formula, space group, system, theory, remark, change in the rigid work of separation per Ag atom (from the pure crystal's) [eV], peak traction (in rigid separation) [GPa], relative change in the peak traction (from the pure crystal's) [%]
Ir, Fm-3m, "cleavage through a sheet of Ag on Ir sites in the (111) plane, 3.91 Ag per nm² or 1 per 4 primitive cells of the plane, neutral cell, cut between atomic planes 2.22 Å apart", DFT (r2SCAN), not checked against measurements, -0.82, 36.9, -13.0